We ran WC on CoCuBi (F-43m, No. 216) and found that its mean atomic volume is 19 Å³ per atom.

When As8Te3 (R-3m, No. 166) is calculated with r2SCAN+D3(BJ), the ΔHf is 0.0 eV/atom.

When In3GaAl3P7 (R3m) (-2% biaxial strain in the (0001) plane) is calculated with PBEsol, the mean atomic volume is 22 Å³ per atom.

We ran HSE06 on ordered Mg0.8Zn0.2S (R-3m, No. 166) and found that its theoretical direct gap Eg,dir is 3.342 eV and its median ħω of optical transitions is 7.612 eV.

When MgSc5Mn3Ni3 (Imm2) is calculated with HISS, the density of states within about 0.4 eV of the Fermi energy is 0.251 states/eV per atom, the spin polarization P close to the Fermi level is 82.19 % and the maximum site-projected spin moment is 4.241 μB.

When ordered Mg3Sn0.5Si0.5O (P4/mmm, No. 123) is calculated with r²SCAN, the K0 is 85 GPa.

When Cu6Ge (R-3m, No. 166) is calculated with PBEsol, the ΔHf is 0.0 eV/atom.

We ran PET-MAD-S 1.6 (machine-learned potential) on ordered AlTe0.5Se0.5 (Ima2, No. 46) (remark: doubtful: it relaxed to a cell whose proportions differ from the given one's by over 8%) and found that its mean atomic volume is 27 Å³ per atom.

When ordered Cu2HfSe2.5S0.5 (Pm, No. 6) is calculated with r²SCAN, the onset energy of strong light absorption (abs. coeff. 10/μm) is 1.890 eV, the reflectivity at 589 nm is 37.80 %, the 589 nm refractive index is 3.997, the extinction coefficient at 589 nm is 0.856, the 193 nm refractive index is 2.112 and the extinction coefficient at 193 nm is 1.698.

When MnRhCoAl (P42/mmc, No. 131) is calculated with PBEsol, the magnetic moment per atom is 1.0 μB/atom.

When Mg4MnCd3S4Te4 (Cm, No. 8) (+4.5% uniaxial strain along [010], other dimensions held) is calculated with r²SCAN, the magnetic moment per atom is 0.3 μB/atom.

When Sc4Si5Ge3 (Cm) is calculated with PBEsol, the mean atomic volume is 17 Å³ per atom.

When SbSe (Imm2, No. 44) (-4.5% biaxial strain in the (010) plane) is calculated with r2SCAN+D3(BJ), the theoretical VBM–CBM gap is 0.0 eV.

We ran PET-OMat-S (machine-learned potential) on ordered Cd0.5Zn0.5S0.25Te0.75 (R3m, No. 160) and found that its K0 is 40 GPa.

We ran HSE06 on ordered MgSn0.5Si0.5N2 (I-42m, No. 121) (+0.5% uniaxial strain along [001]) and found that its lattice constant a is 4.491 Å, its c is 9.527 Å, its crystal density is 4.345 g cm⁻³, its average distance from each atom to its closest neighbor is 1.878 Å, its minimum first-shell coordination distance d_min of N is 1.764 Å and its largest N–ligand distance in the first coordination shell is 1.764 Å.

We ran HSE06 on BaAu2HfSe4 (I222, No. 23) and found that its theoretical direct gap Eg,dir is 2.347 eV.